Simulation summary

ferroelectric orthorhombic HfO₂, complex of Y on the Hf site and Sr on the Hf site, charge 0, spin 1/2, about C1 symmetry, nucleus: Hf with 7 O at 2.02 to 2.25 Å, 4.39 Å from the atom with the most spin by HSE (remark: a lower, rearranged state exists; the electron may be partly the host's own; the isotropic part lacks core polarization) -> isotropic component of the ¹⁷⁷Hf hyperfine tensor 5.09 MHz, dipolar ¹⁷⁷Hf hyperfine coupling constant T (A∥ = a_iso + 2T) 2.47 MHz
HfZrO4 (Pc), C on O's site next to Y on Zr's site, polar orthorhombic phase, Hf and Zr in alternate (001) planes, charge 0, spin 1/2, on the O site with 2 Hf and 1 Zr at a mean 2.11 Å, about C1 symmetry, nucleus: Hf with 6 O at 2.09 to 2.38 Å and 1 C at 2.21 Å, 2.21 Å from the atom with the most spin by DD-PBE0 on HSE06 geometries (remark: this charge is never the stable one; the isotropic part lacks core polarization) -> isotropic component of the ¹⁷⁷Hf hyperfine tensor 77.6 MHz, dipolar ¹⁷⁷Hf hyperfine coupling constant T (A∥ = a_iso + 2T) 10.4 MHz